| Formula | Symmetry | Theory | Density of states within about 0.4 eV of the Fermi energy [states/eV per atom] |
|---|---|---|---|
| V3Cr5 | Im-3m | HSE12 | 0.524 |